| Crystal | Space group | Theory | Result |
|---|---|---|---|
| Fr2LiLaI6 | Fm-3m | r2SCAN+rVV10 | NN Li–I separation 2.93 Å; NN La–I separation 3.13 Å; NN Fr–I separation 4.29 Å |
| TaPt7 | C2/m, #12 | r2SCAN | NN Ta–Pt separation 2.73 Å; dNN(Pt–Pt) 2.75 Å |
| ZrRh5P | P4/mmm, #123 | r2SCAN | NN Rh–P separation 2.38 Å; NN Zr–Rh separation 2.76 Å |
| Y3PdPt | P-1, #2 | r2SCAN | dNN(Pd–Pd) 2.81 Å; NN Y–Pt separation 2.84 Å |
| TiTa3Fe4 | P4/mmm | r2SCAN | NN Ta–Fe separation 2.62 Å; NN Ti–Fe separation 2.62 Å |
| Ag4ZnGa | Pnma | r2SCAN | NN Ag–Ga separation 2.64 Å; NN Ag–Zn separation 2.67 Å |
| LaAgO | P4/nmm, #129 | r2SCAN | NN La–O separation 2.37 Å; dNN(Ag–Ag) 3.04 Å |
| V13Fe2 | P-1 | r2SCAN | NN V–Fe separation 2.50 Å; dNN(V–V) 2.52 Å |
| MgRuAl | I4mm, #107 | r2SCAN | NN Ru–Al separation 2.50 Å; NN Mg–Al separation 2.72 Å |
| Rb2NaCu2F7 | I4/mmm, #139 | r2SCAN+U | NN Cu–F separation 1.88 Å; NN Na–F separation 2.73 Å; NN Rb–F separation 2.84 Å |
| C3H9N9O | P21 | r2SCAN+rVV10 | NN H–N separation 1.01 Å; NN C–O separation 1.24 Å; dNN(N–N) 1.30 Å; NN C–N separation 1.32 Å |
| Tl4ZnBr6 | P4/mnc, #128 | r2SCAN+rVV10 | NN Zn–Br separation 2.47 Å; NN Tl–Br separation 3.20 Å |
| Nb6FePt | Pm-3, #200 | r2SCAN | dNN(Nb–Nb) 2.54 Å; NN Nb–Fe separation 2.87 Å; NN Nb–Pt separation 2.88 Å |
| V2PdC | P63/mmc | r2SCAN | NN V–C separation 2.00 Å; NN V–Pd separation 2.72 Å |
| LiTl2SnBr5 | Cmc21, #36 | r2SCAN+rVV10 | NN Li–Br separation 2.48 Å; NN Sn–Br separation 2.75 Å; NN Tl–Br separation 3.21 Å |
| RbYGeS3 | P21/m, #11 | r2SCAN+rVV10 | NN Ge–S separation 2.31 Å; NN Y–S separation 2.70 Å; NN Rb–S separation 3.32 Å |